With PBEsol, we obtain for TiNi6Cd (P4/mmm, #123) a wavenumber of the lowest-lying optical phonon at the Brillouin zone centre (negative if imaginary) of 120.0 cm^-1.
With r2SCAN, we obtain for TaRh2 (Cmmm, #65) (biaxially strained by -0.8% in the (001) plane) a largest Ta–ligand distance in the first coordination shell of 2.991 Å and a strain perpendicular to the (001) plane of 0.804 %.
With LAK, we obtain for TiCoNiAl (Pmmm) an electronic density of states near the Fermi level (within about 0.2 eV) of 0.769 states/eV per atom and a mean Fermi speed of 3.197 10⁵ m/s.
With LDA, we obtain for Cd4SSe2Te (R3m, #160) (biaxially strained by +1% in the (10-10) plane) an elastic strain energy of 1.220 meV per atom and an average in-plane stress (tensile positive) of 0.697 GPa.
With r²SCAN+rVV10, we obtain for Ga4Al2N5Sb (P3m1, #156) an electronic density of states near the Fermi level (within about 0.4 eV) of 0.091 states/eV per atom.
Calculations on Cs3KPb4O6 (R3) with PBEsol yield an isotropic aggregate VP of 2.208 km/s, a transverse sound velocity vt of the polycrystalline aggregate of 1.186 km/s and an elastic-constant Debye temperature TD of 134.2 K.
With SevenNet-0 (machine-learned potential), we obtain for LaLiSTe (R-3m, #166) a wavenumber of the lowest-lying optical phonon at the Brillouin zone centre (negative if imaginary) of 48.44 cm^-1.
With PBEsol, we obtain for ScNbO4 (C2/c, #15) a ΔEf of -3.13 eV/atom.
Calculations on CuCrO2 (Cmcm, #63) (pressurized to 6 GPa) with PBEsol+DMFT yield a maximum dynamically screened moment of a d shell in the paramagnetic state of 2.854 Bohr magnetons and a maximum equal-time d-shell moment of 3.013 Bohr magnetons.
With MACE-MPA-0 (machine-learned potential), we obtain for CaLaAuCu (F-43m, #216) (remark: without LO-TO splitting) a highest phonon wavenumber at q = 0 (without LO–TO splitting) of 147 cm^-1.
With r²SCAN+D3(BJ), we obtain for BaAu2BAs (I4mm, #107) a calculated bandgap of 0.00 eV.
Calculations on PdPb2 (I4/mcm, #140) with HSE12s yield a wavenumber of the lowest-lying optical phonon at the Brillouin zone centre (negative if imaginary) of 53.22 cm^-1.